Calculated properties

| Formula | System | Functional | Remark | Vacancy migration barrier along [-111] (Si vacancy) [eV] | Vacancy migration barrier along [1-45] (Si vacancy) [eV] | Self-interstitial migration barrier along [-111] (Si) [eV] | Self-interstitial migration barrier along [1-45] (Si) [eV] |
|---|---|---|---|---|---|---|---|
| Si self-diffusion along the Σ7 (321)[-111] symmetric tilt grain boundary in diamond-cubic Si | charge 0 | DD-PBE0 | not checked against measurements | 2.37 | 2.37 | 1.26 | 1.40 |